Q: What does r²SCAN+rVV10 give for a surface Ru atom (bonded to 4 H and 9 Ru; 0.1 Å above the adsorbate-free surface's top heavy atom) beside reacted Cl2 (split into 2 × Cl (on Ru)) on Ru(0001) with 1 ML of H in fcc sites (coverage 0.99 × 10¹⁴ cm⁻²) (remark: other products may be lower)?
A: The smallest bonded Ru–H distance is 1.59 angstrom, the longest Ru–H bond length is 1.80 angstrom, the shortest Ru–Ru bond is 2.69 angstrom and the longest Ru–Ru bond is 2.74 angstrom.